* 4-layer MoSe₂ with AbA BcB AbA BcB stacking, sites lettered from the bottom, anions in capitals: rev-vdW-DF2 (remark: not checked against measurements) interlayer gap d between layers 1 and 2 from the bottom, measured between facing atomic planes 3.153 Å, interlayer gap d between layers 2 and 3 from the bottom, measured between facing atomic planes 3.156 Å, interlayer gap d between layers 3 and 4 from the bottom, measured between facing atomic planes 3.156 Å
* stack of α-In2Se3 (fourfold side up), α-In2Se3 (fourfold side down) and α-In2Se3 (fourfold side down) (bottom to top) in AcBbA BaAcB AbBcA stacking, sites lettered from the bottom, anions in capitals: optB86b-vdW (remark: not checked against measurements; rough, as the gap is nearly or fully closed) interlayer gap d between layers 1 and 2 from the bottom, measured between facing atomic planes 3.080 Å, interlayer gap d between layers 2 and 3 from the bottom, measured between facing atomic planes 2.987 Å
* a 5-layer stack of WS2 in AbA BcB AbA BcB AbA stacking, sites lettered from the bottom, anions in capitals: optB86b-vdW (remark: not checked against measurements) interlayer gap d between layers 1 and 2 from the bottom, measured between facing atomic planes 3.067 Å, interlayer gap d between layers 2 and 3 from the bottom, measured between facing atomic planes 3.067 Å, interlayer gap d between layers 3 and 4 from the bottom, measured between facing atomic planes 3.067 Å, interlayer gap d between layers 4 and 5 from the bottom, measured between facing atomic planes 3.067 Å
* monolayer WSe₂ sandwiched between two MoSe₂ monolayers in the AbA BaB AbA configuration, sites lettered from the bottom, anions in capitals, strained to a common lattice: rev-vdW-DF2 (remark: not checked against measurements) interlayer gap d between layers 1 and 2 from the bottom, measured between facing atomic planes 3.170 Å, interlayer gap d between layers 2 and 3 from the bottom, measured between facing atomic planes 3.170 Å
* 5-layer stack of WSe2 in AbA CaC AcA BaB AbA stacking, sites lettered from the bottom, anions in capitals: optB86b-vdW (remark: not checked against measurements) interlayer gap d between layers 1 and 2 from the bottom, measured between facing atomic planes 3.199 Å, interlayer gap d between layers 2 and 3 from the bottom, measured between facing atomic planes 3.188 Å, interlayer gap d between layers 3 and 4 from the bottom, measured between facing atomic planes 3.199 Å, interlayer gap d between layers 4 and 5 from the bottom, measured between facing atomic planes 3.188 Å
* 7-layer stack of BN in Ab Bc Ca Ab Bc Ca Ab stacking, sites lettered from the bottom, anions in capitals: rev-vdW-DF2 (remark: not checked against measurements) interlayer gap d between layers 1 and 2 from the bottom, measured between facing atomic planes 3.272 Å, interlayer gap d between layers 2 and 3 from the bottom, measured between facing atomic planes 3.261 Å, interlayer gap d between layers 3 and 4 from the bottom, measured between facing atomic planes 3.260 Å, interlayer gap d between layers 4 and 5 from the bottom, measured between facing atomic planes 3.260 Å, interlayer gap d between layers 5 and 6 from the bottom, measured between facing atomic planes 3.261 Å, interlayer gap d between layers 6 and 7 from the bottom, measured between facing atomic planes 3.272 Å
* 5-layer stack of MoS2 in AbA BcB CaC AbA CaC stacking, sites lettered from the bottom, anions in capitals: rev-vdW-DF2 (remark: not checked against measurements) interlayer gap d between layers 1 and 2 from the bottom, measured between facing atomic planes 3.018 Å, interlayer gap d between layers 2 and 3 from the bottom, measured between facing atomic planes 3.017 Å, interlayer gap d between layers 3 and 4 from the bottom, measured between facing atomic planes 3.017 Å, interlayer gap d between layers 4 and 5 from the bottom, measured between facing atomic planes 3.018 Å
* a 6-layer stack of H-MoTe2 in AbA BcB AbA BcB AbA BcB stacking, sites lettered from the bottom, anions in capitals: rev-vdW-DF2 (remark: not checked against measurements) interlayer gap d between layers 1 and 2 from the bottom, measured between facing atomic planes 3.440 Å, interlayer gap d between layers 2 and 3 from the bottom, measured between facing atomic planes 3.444 Å, interlayer gap d between layers 3 and 4 from the bottom, measured between facing atomic planes 3.445 Å, interlayer gap d between layers 4 and 5 from the bottom, measured between facing atomic planes 3.444 Å, interlayer gap d between layers 5 and 6 from the bottom, measured between facing atomic planes 3.443 Å